First-principles data

crystal & symmetry & case & functional & remark & result \\
\hline
Co2Ni3Cu (0001) & P-3m1 & slab thickness = 12.1 Å & SOGGA & - & workfunction 4.98 eV \\
Pd3Se4 (001) & C2/m & slab thickness = 11.1 Å & r²SCAN+D3(BJ) & - & workfunction 5.42 eV \\
Rb2TaF2Br4 & C2/m & Cl substitutional on Br (site 2 of 2), sublattice concentration 1/16 & r²SCAN+SOC & doubtful: it includes the strain energy of another functional's geometry & substitution energy E_sub -0.41 eV \\
La2AgF8 & C2/m & Ba substitutional on La, sublattice concentration 1/6 & r2SCAN meta-GGA & - & density of states N(E) averaged over approximately EF ± 0.4 eV 0.215 states/eV per atom \\
Ca5Ag (110) & P4/mmm & slab thickness = 5.3 Å & PET-OMAD-S (machine-learned potential) & - & surface energy per unit area 0.46 J m-2 \\
TiPtCu4 & F-43m & - & GGA-PBEsol & - & E_form -0.29 eV/atom \\
InAl3P4 & Pmm2 & - & PET-OMat-S (machine-learned potential) & - & volume per atom 22.1 Å³ per atom \\
Mg4AgIn5 & - & (110) film, about 9 Å thick & HISS & - & calculated band gap Eg 0.00 eV \\
CsI2Br (010) & Pnma & slab thickness = 13.1 Å & HISS+SOC & doubtful: it includes the strain energy of another functional's geometry & surface energy per unit area 0.05 J m-2 \\
Ti5Co3 & P4/mmm & Ni substitutional on Co (13-fold site), sublattice concentration 1/12 & GGA-PBEsol & - & substitution energy E_sub 0.11 eV \\
Na2TiGeO5 & P4/nmm & Sb substituting for Ge, 1 in 4 & GGA-PBEsol & - & total spin magnetic moment of the cell 1 μB; largest local magnetic moment (spin contribution) 0.123 μB \\
Y5Ir4Ni & P4/mmm & (101) surface, 9.8 Å film & SevenNet-0 (machine-learned potential) & - & surface energy per unit area 1.51 J m-2 \\
MgAgCl3 & P-31m & (10-10) surface, 11.4 Å film & DFT-LDA & - & electron affinity χ 4.36 eV \\
ScAgAs2 (101) & P4/nmm & slab thickness = 10.7 Å & r²SCAN+SOC & - & calculated band gap Eg 0.00 eV \\
Mo7CrN8 & P3m1 & Bi substitutional on Mo (site 3 of 3), sublattice concentration 1/14 & r²SCAN+rVV10 & - & density of states N(E) averaged over approximately EF ± 0.4 eV 0.379 states/eV per atom; spin polarisation near the Fermi level -16.48 %; total spin magnetic moment of the cell 4.091 μB; largest local magnetic moment (spin contribution) 2.116 μB \\
V3PO7 (11-20) & R3m & slab thickness = 8.0 Å & HISS & - & calculated band gap Eg 3.74 eV \\
InCrS3 & Cmc21 & sheet, 1 layer & HSE12s & - & calculated band gap Eg 2.29 eV \\
Mn4AlFeCo2C8 & C2 & - & MACE-MPA-0 (machine-learned potential) & - & transverse wave speed cT in a polycrystalline solid 1.842 km s⁻¹; Debye characteristic temperature from elastic data 293.4 K \\
TiGaAl & I41/amd & Nb substitutional on Ti, sublattice concentration 1/8 & HSE06 hybrid DFT & - & density of states N(E) averaged over approximately EF ± 0.4 eV 0.347 states/eV per atom \\
Si3Ge2Sn & Pmm2 & neutral Si vacancy (site 3 of 6), 24-atom cell & HSE06 hybrid DFT & - & calculated ε(lowest unoccupied) − ε(highest occupied) 0.000 eV \\
Sr2Cu3Al6 & P31m & neutral Al-on-Cu antisite, 33-atom cell, from the pure elements & HSE06 hybrid DFT & doubtful: it includes the strain energy of another functional's geometry & ΔEf 0.05 eV \\
MgPd3P (010) & P21/m & slab thickness = 3.9 Å & SOGGA & doubtful: it includes the strain energy of another functional's geometry & surface energy per unit area 1.20 J m-2 \\
IrSn & P-3m1 & Sb substitutional on Sn, sublattice concentration 1/18 & r2SCAN meta-GGA & - & substitution energy E_sub -0.18 eV \\
HfTaAu & P4/nmm & (100) surface, 8.6 Å film & r²SCAN+SOC & - & density of states N(E) averaged over approximately EF ± 0.2 eV 0.784 states/eV per atom \\